Within HISS, Al8P5As3 [Amm2] (Amm2 site ordering, fraction of unlike pairs = 54%) (remark: doubtful: it includes the strain energy of another functional's geometry) is found to have an energy relative to the Amm2 order with 38% unlike pairs of 0.338 meV/atom.